Simulation summary

formula	space group	method	energy relative to the R-3c structure [meV/atom]
RbPbCl3	I4/mcm	WC	-0.96